DFT results

Task: estimate the rev-vdW-DF2 result for the reaction Rh(EtCp)* + O* → Rh(cyclo[C(CHCH3)CHCHCHCH])* + OH* on Rh(111) (remark: the barrier may be too low, as DFT didn't follow the whole path).
Answer: C-H distance in the transition state (breaking bond) 1.53 Å, H-O distance in the transition state (forming bond) 1.10 Å, magnitude of the transition state's imaginary frequency (rigid slab) 626 cm-1, net Bader charge on the adsorbate in the transition state -0.33 e and zero-point correction to the forward barrier -0.15 eV

Task: estimate the rev-vdW-DF2 result for *CH3C(CH)(CH3)NH2 → *CH3C(C)(CH3)NH2 + *H over Mo(110).
Answer: C-H distance in the transition state (breaking bond) 1.53 Å, magnitude of the transition state's imaginary frequency (rigid slab) 925 cm-1, net Bader charge on the adsorbate in the transition state -0.93 e and zero-point correction to the forward barrier -0.11 eV

Task: estimate the rev-vdW-DF2 result for the surface reaction cyclo[C(CHC)CHCCHCHCH](ads) → cyclo[C(CHC)CCCHCHCH](ads) + H(ads) on Ru(10-11).
Answer: C-H distance in the transition state (breaking bond) 1.53 Å, magnitude of the transition state's imaginary frequency (rigid slab) 863 cm-1, net Bader charge on the adsorbate in the transition state -1.24 e and zero-point correction to the forward barrier -0.11 eV

Q: What does rev-vdW-DF2 give for the dissociation of adsorbed CpH into adsorbed Cp and H on Co/Si-terminated CoSi(100)?
A: The C-H distance in the transition state (breaking bond) is 1.67 Å, the magnitude of the transition state's imaginary frequency (rigid slab) is 574 cm-1, the net Bader charge on the adsorbate in the transition state is -0.68 e and the zero-point correction to the forward barrier is -0.16 eV.

Q: What does rev-vdW-DF2 give for *CH2CC → *CHCC + *H over Co(0001)?
A: The C-H distance in the transition state (breaking bond) is 1.62 Å, the magnitude of the transition state's imaginary frequency (rigid slab) is 900 cm-1, the net Bader charge on the adsorbate in the transition state is -0.99 e and the zero-point correction to the forward barrier is -0.15 eV.

Task: estimate the rev-vdW-DF2 result for the reaction Me-amd* + O* → CH3NC(CH3)NCH2* + OH* on Ni(111) (Me-amd: N,N'-dimethylacetamidinate).
Answer: C-H distance in the transition state (breaking bond) 1.44 Å, H-O distance in the transition state (forming bond) 1.17 Å, magnitude of the transition state's imaginary frequency (rigid slab) 1354 cm-1, net Bader charge on the adsorbate in the transition state -1.21 e and zero-point correction to the forward barrier -0.18 eV

Task: estimate the rev-vdW-DF2 result for bond scission in N(CH3)2* yielding CH3NCH2* + H* on Si-terminated TiSi(210) (axes chosen so that b < c < a).
Answer: C-H distance in the transition state (breaking bond) 1.74 Å, magnitude of the transition state's imaginary frequency (rigid slab) 936 cm-1, net Bader charge on the adsorbate in the transition state -1.01 e and zero-point correction to the forward barrier -0.17 eV

Q: What does rev-vdW-DF2 give for the decomposition of HCO* into CO* and H* over the Mo/Si-terminated (110) facet of MoSi2 in its tetragonal phase?
A: The C-H distance in the transition state (breaking bond) is 1.16 Å, the magnitude of the transition state's imaginary frequency (rigid slab) is 349 cm-1, the net Bader charge on the adsorbate in the transition state is -0.63 e and the zero-point correction to the forward barrier is -0.10 eV.

Task: estimate the rev-vdW-DF2 result for CH3CH2C(a) → CH3CHC(a) + H(a) on the (110) face of CsCl-prototype RuSi terminated by both Ru and Si.
Answer: C-H distance in the transition state (breaking bond) 1.83 Å, magnitude of the transition state's imaginary frequency (rigid slab) 453 cm-1, net Bader charge on the adsorbate in the transition state -1.00 e and zero-point correction to the forward barrier -0.14 eV

Q: What does rev-vdW-DF2 give for the reaction MeCpH* → (MeCp)* + H* on Al/Sc-terminated Al3Sc(111) (MeCpH: 1-methylcyclopentadiene)?
A: The C-H distance in the transition state (breaking bond) is 1.47 Å, the magnitude of the transition state's imaginary frequency (rigid slab) is 892 cm-1, the net Bader charge on the adsorbate in the transition state is -1.47 e and the zero-point correction to the forward barrier is -0.15 eV.

Task: estimate the rev-vdW-DF2 result for the decomposition of chemisorbed or physisorbed Ir(CH2CHCH2) to surface-bound Ir(CH2CHCH) and H on Al/Ir-terminated IrAl(110).
Answer: C-H distance in the transition state (breaking bond) 1.61 Å, magnitude of the transition state's imaginary frequency (rigid slab) 698 cm-1, net Bader charge on the adsorbate in the transition state -0.90 e and zero-point correction to the forward barrier -0.15 eV

Q: What does rev-vdW-DF2 give for CH3C* → CH2C* + H* on the Al-terminated Al3Ti(110) surface?
A: The C-H distance in the transition state (breaking bond) is 1.66 Å, the magnitude of the transition state's imaginary frequency (rigid slab) is 625 cm-1, the net Bader charge on the adsorbate in the transition state is -2.35 e and the zero-point correction to the forward barrier is -0.15 eV.